HSE06 run on near-interface V_Si at SiO2/relaxed Si0.5Ge0.5(001), 1.8 Å into the Si0.5Ge0.5 from interface 2, at a site bonded to 1 Ge + 1 O + 2 Si (remark: one site in one model; not converged with the cell's size; this method missed its lab check) finished: vertical charge transition level above the Si0.5Ge0.5 VBM (charge 0 → -1) = 0.39 eV, structural relaxation energy after vertical charging, q = 0 to q = -1 = 0.15 eV, vertical charge transition level above the Si0.5Ge0.5 VBM (charge -1 → 0) = 0.10 eV, structural relaxation energy after vertical charging, q = -1 to q = 0 = 0.14 eV, mass-weighted structural difference between the equilibrium geometries in charge states 0 and -1 = 2.9 amu^½ Å